At the r²SCAN level, a (10-10) film of Nb2RuAl3 (about 13 Å thick (on the ordered crystal's own axes), with Ge for the outermost Al) shows a work function of 4.02 eV.

According to HSE06, a neutral Pt vacancy (site 2 of 4) in Ta2Pt9In (space group P4/mmm) (24-atom cell) has a density of states within about 0.4 eV of the Fermi level of 0.421 states/eV per atom.

At the HSEsol level, a hydrogen-on-fluorine substitution (HF) (site 3 of 3) in α-uranium oxytetrafluoride (1 out of 24) shows a calculated widest gap near the Fermi level of 3.112 eV and a calculated gap between filled and empty levels of 3.112 eV.

At the HSE06+D3(BJ) level, a neutral zirconium vacancy (Vac_Zr) in rhombohedral HfZrVS₆ (space group R3) (36-site supercell) shows a net spin moment of the cell of 0.000 μB and a largest spin moment on one atom of 0.002 μB.

At the PBEsol level, a rhombohedral rubidium calcium chloride(112̄0) slab (space group R3c) (7.5 Å slab) shows an ionization energy of 7.03 eV.

According to r²SCAN+rVV10, the (10-10) surface of YbZnPb (space group P63mc) (16.3 Å film) (remark: doubtful: it includes the strain energy of another functional's geometry) has a surface energy of 1.24 J/m2.

At the AM05 level, the (010) surface of Mg2AgInS4 (space group Cm) (4.1 Å film) (remark: doubtful: it includes the strain energy of another functional's geometry) shows a surface energy of 0.40 J/m2.

According to LDA, a sheet of CaO4Cl2 (space group Ccce) (2 layers) has a calculated band gap of 2.81 eV.